With harmonic transition-state theory on r2SCAN+rVV10//rev-vdW-DF2, we obtain for the reaction RuCp(CO)* → Ru(CO)* + (Cp)* on Ru(10-15) (remark: the same calculation in rev-vdW-DF2 missed its lab check on barriers; an adsorbate's ring lies on the surface, and has nearly left its metal) a decadic logarithm of the forward rate coefficient in s⁻¹ at 200 °C of 4.9, a decadic logarithm of the forward rate coefficient in s⁻¹ at 300 °C of 6.4 and a decadic logarithm of the forward rate coefficient in s⁻¹ at 400 °C of 7.5.

Calculations on CH₂CHCH(CH₂)O(ads) → CH₂CCH(CH₂)O(ads) + H(ads) on the Ir(100) surface with harmonic transition-state theory on r2SCAN+rVV10//rev-vdW-DF2 (remark: the same calculation in rev-vdW-DF2 missed its lab check on barriers) yield a decadic logarithm of the forward rate coefficient in s⁻¹ at 200 °C of 9.2, a decadic logarithm of the forward rate coefficient in s⁻¹ at 300 °C of 9.9, a decadic logarithm of the forward rate coefficient in s⁻¹ at 400 °C of 10.4 and a log10 of the reverse rate coefficient in s⁻¹ per surface site at 300 °C, for unit coverages of the reacting species of 7.2.

With harmonic transition-state theory on rev-vdW-DF2, we obtain for N(CH₃)₂ transfer from adsorbed Al(N(CH₃)₂)Cl to the Al/Ru-terminated RuAl(110) surface leaving adsorbed AlCl (remark: this method missed its lab check on barriers) a decadic logarithm of the forward rate coefficient in s⁻¹ at 200 °C of 7.6, a decadic logarithm of the forward rate coefficient in s⁻¹ at 300 °C of 8.4, a decadic logarithm of the forward rate coefficient in s⁻¹ at 400 °C of 9.0 and a log10 of the reverse rate coefficient in s⁻¹ per surface site at 300 °C, for unit coverages of the reacting species of 10.5.

Calculations on SiCl₂CH₃(a) → CH₃(a) + SiCl₂(a), Ti₅Si₃(0001), Si/Ti termination with harmonic transition-state theory on RPBE//rev-vdW-DF2 (remark: the program warned about an electronic state) yield a decadic logarithm of the forward rate coefficient in s⁻¹ at 200 °C of -4.2, a decadic logarithm of the forward rate coefficient in s⁻¹ at 300 °C of -1.0, a decadic logarithm of the forward rate coefficient in s⁻¹ at 400 °C of 1.2 and a log10 of the reverse rate coefficient in s⁻¹ per surface site at 300 °C, for unit coverages of the reacting species of -3.5.

Calculations on the reaction CH3CH(CH3)OH* → CH3C(CH3)OH* + H* on Mo(110) precovered with 5.3 Br per nm² (1.12 nm² cell) with harmonic transition-state theory on rev-vdW-DF2 (remark: this method missed its lab check on clean surfaces' barriers; the layer rearranges into a higher form than its reference, and a lower one may exist; may be too fast, as any rise to the separated fragments isn't counted) yield a decadic logarithm of the forward rate coefficient in s⁻¹ at 200 °C of 0.6, a decadic logarithm of the forward rate coefficient in s⁻¹ at 300 °C of 2.7, a decadic logarithm of the forward rate coefficient in s⁻¹ at 400 °C of 4.2 and a log₁₀ of the reaction probability per gas-surface collision at 300 °C, without blocking by the layer of -8.5.

With harmonic transition-state theory on RPBE//rev-vdW-DF2, we obtain for the reaction Si2Cl6* → 2 SiCl3* on Ni/Si-terminated NiSi(111) precovered with 5.2 Cl per nm² (simulation cell of 1.16 nm² in the surface plane) (remark: the search may have missed a lower arrangement of the layer; only an estimate, as no saddle converged; may be too fast, as any rise to the separated fragments isn't counted; the reactant is unbound in this method, so this means little) a decadic logarithm of the forward rate coefficient in s⁻¹ at 200 °C of -29.9, a decadic logarithm of the forward rate coefficient in s⁻¹ at 300 °C of -22.7 and a decadic logarithm of the forward rate coefficient in s⁻¹ at 400 °C of -17.6.

With harmonic transition-state theory on RPBE//rev-vdW-DF2, we obtain for the surface reaction Al(CH₃)₂ClI* + ZrI₃* → Zr(CH₃)I₃* + Al(CH₃)ClI* on Al-terminated D0_23-ZrAl₃(110) (remark: the barrier may be too low, as DFT didn't follow the whole path) a log10 of the forward rate constant in s⁻¹ at 200 °C, per site at unit coverages of -2.0, a log10 of the forward rate constant in s⁻¹ at 300 °C, per site at unit coverages of 0.5, a log10 of the forward rate constant in s⁻¹ at 400 °C, per site at unit coverages of 2.1 and a log10 of the reverse rate coefficient in s⁻¹ per surface site at 300 °C, for unit coverages of the reacting species of -1.0.

Calculations on the reaction Rh(EtCp)(CO)2* → Rh(EtCp)(CO)* + CO* on Rh(111) precovered with 1.3 (EtCp) per nm² (1.57 nm² cell) with harmonic transition-state theory on RPBE//rev-vdW-DF2 (remark: may be too fast, as any rise to the separated fragments isn't counted) yield a decadic logarithm of the forward rate coefficient in s⁻¹ at 200 °C of 10.5, a decadic logarithm of the forward rate coefficient in s⁻¹ at 300 °C of 10.8, a decadic logarithm of the forward rate coefficient in s⁻¹ at 400 °C of 11.0 and a log₁₀ of the reaction probability per gas-surface collision at 300 °C, without blocking by the layer of -0.1.

Calculations on the Langmuir–Hinshelwood step Ti(CH₃)Cl₃* + H* → TiCl₃* + CH₄* on H-precovered (17.1 H per nm²), Al-terminated Al₃Ti(110) (simulation cell of 1.4 nm² in the surface plane) with harmonic transition-state theory on RPBE//rev-vdW-DF2 (remark: the layer rearranges into a higher form than its reference, and a lower one may exist; the search may have missed a lower arrangement of the layer; may be too fast, as any rise to the separated fragments isn't counted) yield a log10 of the forward rate constant in s⁻¹ at 200 °C, per site at unit coverages of -0.6, a log10 of the forward rate constant in s⁻¹ at 300 °C, per site at unit coverages of 1.5 and a log10 of the forward rate constant in s⁻¹ at 400 °C, per site at unit coverages of 2.9.

With harmonic transition-state theory on RPBE//rev-vdW-DF2, we obtain for the reaction HfCpCl3* + SiH3* → HfCpCl2* + SiH3Cl* on Si-terminated HfSi(210) (axes b < c < a) a log10 of the forward rate constant in s⁻¹ at 200 °C, per site at unit coverages of 3.4, a log10 of the forward rate constant in s⁻¹ at 300 °C, per site at unit coverages of 5.0, a log10 of the forward rate constant in s⁻¹ at 400 °C, per site at unit coverages of 6.2 and a log10 of the reverse rate coefficient in s⁻¹ per surface site at 300 °C, for unit coverages of the reacting species of 3.6.

With harmonic transition-state theory on rev-vdW-DF2, we obtain for Si₃H₈* → SiH₃SiHSiH₃* + H* on Br-precovered, Si-terminated tetragonal MoSi₂(112) (6.5 Br/nm²) (simulation cell of 1.24 nm² in the surface plane) (remark: this method missed its lab check on clean surfaces' barriers; the surface itself rearranges; the layer has a lower arrangement that the search missed; the layer rearranges into a higher form than its reference, and a lower one may exist) a decadic logarithm of the forward rate coefficient in s⁻¹ at 200 °C of -1.3, a decadic logarithm of the forward rate coefficient in s⁻¹ at 300 °C of 0.9 and a decadic logarithm of the forward rate coefficient in s⁻¹ at 400 °C of 2.5.

With harmonic transition-state theory on rev-vdW-DF2, we obtain for the reaction HfI4* → HfI3* + I* on Hf/N-terminated HfN(100) (remark: this method missed its lab check on barriers) a decadic logarithm of the forward rate coefficient in s⁻¹ at 200 °C of 5.1, a decadic logarithm of the forward rate coefficient in s⁻¹ at 300 °C of 6.5, a decadic logarithm of the forward rate coefficient in s⁻¹ at 400 °C of 7.4, a log10 of the reverse rate coefficient in s⁻¹ per surface site at 300 °C, for unit coverages of the reacting species of 10.3 and a log₁₀ of the surface reaction probability per collision from the gas phase at 300 °C of 0.0.